First-principles data

Li3Ag2 [P4/mmm]
functional: r²SCAN+rVV10
intraband plasma frequency for a-axis polarisation: 6.38 eV
plasma frequency ω_p along b: 6.38 eV
plasma frequency along the c axis: 6.47 eV
max. eigenvalue of the ω_p tensor: 6.47 eV

Hf2Pd [I4/mmm]
functional: r²SCAN+rVV10
intraband plasma frequency for a-axis polarisation: 4.90 eV
plasma frequency ω_p along b: 4.90 eV
plasma frequency along the c axis: 4.66 eV
max. eigenvalue of the ω_p tensor: 4.90 eV

InSn2Te3 [P-3m1]
functional: r²SCAN+rVV10
intraband plasma frequency for a-axis polarisation: 3.65 eV
plasma frequency ω_p along b: 3.65 eV
plasma frequency along the c axis: 4.21 eV
max. eigenvalue of the ω_p tensor: 4.21 eV

Sr2Pd [C2/m]
functional: r²SCAN+rVV10
intraband plasma frequency for a-axis polarisation: 2.70 eV
plasma frequency ω_p along b: 2.48 eV
plasma frequency along the c axis: 2.30 eV
max. eigenvalue of the ω_p tensor: 2.87 eV

ZrTe5 [Cmcm]
functional: r²SCAN
intraband plasma frequency for a-axis polarisation: 0.91 eV
plasma frequency ω_p along b: 0.15 eV
plasma frequency along the c axis: 0.80 eV
in-plane ⟨ω_p⟩ (r2SCAN): 0.856 eV

AgTe3 [Im-3m]
functional: r²SCAN+rVV10
intraband plasma frequency for a-axis polarisation: 6.74 eV
plasma frequency ω_p along b: 6.74 eV
plasma frequency along the c axis: 6.74 eV
max. eigenvalue of the ω_p tensor: 6.74 eV

Sc2TaCo3 [P-3m1]
functional: r²SCAN+rVV10
intraband plasma frequency for a-axis polarisation: 3.68 eV
plasma frequency ω_p along b: 3.68 eV
plasma frequency along the c axis: 3.80 eV
max. eigenvalue of the ω_p tensor: 3.80 eV

Hf2CSe [P6_3/mmc]
functional: r²SCAN+rVV10
intraband plasma frequency for a-axis polarisation: 3.48 eV
plasma frequency ω_p along b: 3.48 eV
plasma frequency along the c axis: 2.72 eV
max. eigenvalue of the ω_p tensor: 3.48 eV

LiTi2S4 [C2/m]
functional: r²SCAN+rVV10
intraband plasma frequency for a-axis polarisation: 1.81 eV
plasma frequency ω_p along b: 3.74 eV
plasma frequency along the c axis: 3.43 eV
max. eigenvalue of the ω_p tensor: 3.74 eV

Co2Ga2Ge [P-3m1]
functional: r²SCAN+rVV10
intraband plasma frequency for a-axis polarisation: 5.16 eV
plasma frequency ω_p along b: 5.16 eV
plasma frequency along the c axis: 3.81 eV
max. eigenvalue of the ω_p tensor: 5.16 eV

Cs5Bi2Sb2 [C2/m]
functional: r²SCAN+rVV10
intraband plasma frequency for a-axis polarisation: 1.14 eV
plasma frequency ω_p along b: 1.07 eV
plasma frequency along the c axis: 1.23 eV
max. eigenvalue of the ω_p tensor: 1.24 eV

beta-Nb2N
functional: r²SCAN+rVV10
intraband plasma frequency for a-axis polarisation: 3.58 eV
plasma frequency ω_p along b: 3.58 eV
plasma frequency along the c axis: 4.50 eV
max. eigenvalue of the ω_p tensor: 4.50 eV

HgSbAs [R3m]
functional: r²SCAN+rVV10
intraband plasma frequency for a-axis polarisation: 2.37 eV
plasma frequency ω_p along b: 2.37 eV
plasma frequency along the c axis: 2.85 eV
max. eigenvalue of the ω_p tensor: 2.85 eV

Ta2Se3 [P2_1/m]
functional: r²SCAN+rVV10
intraband plasma frequency for a-axis polarisation: 1.65 eV
plasma frequency ω_p along b: 2.93 eV
plasma frequency along the c axis: 1.45 eV
max. eigenvalue of the ω_p tensor: 2.93 eV

LiMgIn [P6_3/mmc]
functional: r²SCAN+rVV10
intraband plasma frequency for a-axis polarisation: 4.77 eV
plasma frequency ω_p along b: 4.75 eV
plasma frequency along the c axis: 6.22 eV
max. eigenvalue of the ω_p tensor: 6.22 eV

Sr3Pt2 [R-3]
functional: r²SCAN+rVV10
intraband plasma frequency for a-axis polarisation: 1.91 eV
plasma frequency ω_p along b: 1.91 eV
plasma frequency along the c axis: 2.45 eV
max. eigenvalue of the ω_p tensor: 2.45 eV

ullmannite-type PdSbTe
functional: r²SCAN+rVV10
intraband plasma frequency for a-axis polarisation: 3.76 eV
plasma frequency ω_p along b: 3.76 eV
plasma frequency along the c axis: 3.76 eV
max. eigenvalue of the ω_p tensor: 3.76 eV

Ba8Nb7O24 [P3m1]
functional: r²SCAN
intraband plasma frequency for a-axis polarisation: 1.23 eV
plasma frequency ω_p along b: 1.23 eV
plasma frequency along the c axis: 0.04 eV

TiTe5 [Cmcm]
functional: r²SCAN
intraband plasma frequency for a-axis polarisation: 2.79 eV
plasma frequency ω_p along b: 0.36 eV
plasma frequency along the c axis: 2.91 eV
in-plane ⟨ω_p⟩ (r2SCAN): 2.85 eV

Li3Sn4Se8 [R-3m]
functional: r²SCAN+rVV10
intraband plasma frequency for a-axis polarisation: 3.32 eV
plasma frequency ω_p along b: 3.32 eV
plasma frequency along the c axis: 2.82 eV
max. eigenvalue of the ω_p tensor: 3.32 eV

KHf4Se8 [R-3m]
functional: r²SCAN
intraband plasma frequency for a-axis polarisation: 2.67 eV
plasma frequency ω_p along b: 2.67 eV
plasma frequency along the c axis: 0.26 eV

Li4CdIn3 [P-4m2]
functional: r²SCAN+rVV10
intraband plasma frequency for a-axis polarisation: 5.42 eV
plasma frequency ω_p along b: 5.42 eV
plasma frequency along the c axis: 5.38 eV
max. eigenvalue of the ω_p tensor: 5.42 eV

Nb3Te2 [I4/mmm]
functional: r²SCAN+rVV10
intraband plasma frequency for a-axis polarisation: 4.94 eV
plasma frequency ω_p along b: 4.94 eV
plasma frequency along the c axis: 1.53 eV
max. eigenvalue of the ω_p tensor: 4.94 eV

HfBeBi [P4/nmm]
functional: r²SCAN+rVV10
intraband plasma frequency for a-axis polarisation: 4.63 eV
plasma frequency ω_p along b: 4.63 eV
plasma frequency along the c axis: 4.31 eV
max. eigenvalue of the ω_p tensor: 4.63 eV